Computed values

- CdZnAl₂In₂O₈ (Cm): Hartree-Fock (remark: doubtful: this method may have relaxed the cell to another structure than the given one) bulk modulus 153 GPa
- ReNb₂S₂Se₄ (P3m1): DFT (PBEsol) (remark: doubtful: it includes the strain energy of another functional's geometry) formation energy -0.61 eV per atom
- FePTe (P21/c), on the lattice of FeAsTe: PBE0 (remark: without LO-TO splitting) highest zone-center phonon frequency 402 cm⁻¹
- Cd₂Hg₂Zn₃Te₇ (R3m): AM05 (remark: doubtful: it includes the strain energy of another functional's geometry) formation energy -0.32 eV per atom